Task: estimate the r²SCAN result for CsTlHg2F8 (P2/m).
Answer: density of states effective mass for electrons 0.80 m₀, Nc at 300 K 1.8e+19 cm^-3, ΔE to next CB 2.02 eV, effective mass of a hole (m*h) 3.4 m₀, hole DOS mass mdh 4.0 m₀ and effective density of states in the valence band at 300 K 2e+20 cm^-3

Task: estimate the r²SCAN result for HfSnMoO6 (P42nm).
Answer: density of states effective mass for electrons 17 m₀, Nc at 300 K 1.8e+21 cm^-3, energy distance to the next-lowest conduction band with the same spin orientation 0.00 eV, effective mass of a hole (m*h) 10 m₀, hole DOS mass mdh 13 m₀ and effective density of states in the valence band at 300 K 1.2e+21 cm^-3